When a lone rhenium (Re) atom on free-standing monolayer hexagonal BN with a single B vacancy whose 3 surrounding atoms are O-substituted (relaxed adsorption geometry) is calculated with r2SCAN+rVV10, the Bader charge of Re is 0.05 e, the Hirshfeld moment of Re is 4.91 μB, the net spin moment is 5 μB and the shortest Re-O distance is 3.04 Å.
When a surface Re atom (bonded to 12 Re; 2.1 Å below the surface's top heavy atom; one of 16 alike) of pristine Re(0001) is calculated with r2SCAN on r2SCAN+rVV10 geometries, the Bader charge of Re (ground state) is 0.08 e and the Bader charge of Re (with the core hole, counting its charge) is -0.45 e.
When one Re atom on suspended single-layer 1H-MoS2 with a vacancy cluster of one Mo plus three nearest-neighbour S atoms, cut from the top face (binding site reached from above the sheet) is calculated with r2SCAN+rVV10, the Bader charge of Re is 0.45 e, the Hirshfeld moment of Re is 0.68 μB, the net spin moment is 1 μB, the shortest Re-S distance is 2.30 Å and the shortest Re-Mo distance is 2.92 Å.
When lone rhenium atom on a free-standing one-layer 1H-TaS2 membrane with one vacant S column (two S atoms missing) (relaxed adsorption geometry) is calculated with rev-vdW-DF2, the Bader charge of Re is -0.62 e, the Hirshfeld moment of Re is 0.00 μB, the net spin moment is 0 μB and the shortest Re-Ta distance is 2.44 Å.